a learned potential, which relaxed it where DFT didn't predicts that monoclinic K₄NiSn₄ intermetallic in C2/c, No. 15 has a MLIP-optimized volume of 33.25 Å^3/atom, a formation energy of the structure optimised solely with a machine-learnt potential of -0.249 eV atom⁻¹ and an energy above the convex hull after relaxation with a machine-learned potential alone of 57 meV/atom.
the learned potential PET-OMat, at its own relaxed structure and not DFT's predicts that tetragonal HoCu₂Zn₄ intermetallic in I4/mmm, No. 139 has a MLIP-optimized volume of 15.47 Å^3/atom, a formation energy of the structure optimised solely with a machine-learnt potential of -0.237 eV atom⁻¹ and an energy above the convex hull after relaxation with a machine-learned potential alone of 44 meV/atom.
a learned potential, which relaxed it where DFT didn't gives monoclinic strontium cadmium antimonide (SrCdSb) in C2/m, No. 12 a MLIP-optimized volume of 28.99 Å^3/atom, a formation energy of the structure optimised solely with a machine-learnt potential of -0.756 eV atom⁻¹ and an energy above the convex hull after relaxation with a machine-learned potential alone of 62 meV/atom.
the learned potential PET-OMATPES, at its own relaxed structure and not DFT's predicts that Cs2Ti3Fe3Sb10 in P6/mmm has a MLIP-optimized volume of 29.08 Å^3/atom, a formation energy of the structure optimised solely with a machine-learnt potential of -0.289 eV atom⁻¹ and an energy above the convex hull after relaxation with a machine-learned potential alone of 73 meV/atom.
the learned potential PET-OMATPES, at its own relaxed structure and not DFT's predicts that HfFeCo4Ge2 in R-3m has a MLIP-optimized volume of 12.54 Å^3/atom, a formation energy of the structure optimised solely with a machine-learnt potential of -0.298 eV atom⁻¹ and an energy above the convex hull after relaxation with a machine-learned potential alone of 69 meV/atom.
a learned potential, which relaxed it where DFT didn't predicts that Ti6Be16Si7 in P-6 has a MLIP-optimized volume of 11.17 Å^3/atom, a formation energy of the structure optimised solely with a machine-learnt potential of -0.245 eV atom⁻¹ and an energy above the convex hull after relaxation with a machine-learned potential alone of 89 meV/atom.
a learned potential, which relaxed it where DFT didn't predicts that orthorhombic CrCN₂F in Pnma, No. 62 has a MLIP-optimized volume of 10.54 Å^3/atom, a formation energy of the structure optimised solely with a machine-learnt potential of -0.811 eV atom⁻¹ and an energy above the convex hull after relaxation with a machine-learned potential alone of 132 meV/atom.
a learned potential, which relaxed it where DFT didn't predicts that tetragonal potassium magnesium iron arsenide (KMgFe₄As₄) in P4/mmm, No. 123 has a MLIP-optimized volume of 17.42 Å^3/atom, a formation energy of the structure optimised solely with a machine-learnt potential of -0.240 eV atom⁻¹ and an energy above the convex hull after relaxation with a machine-learned potential alone of 135 meV/atom.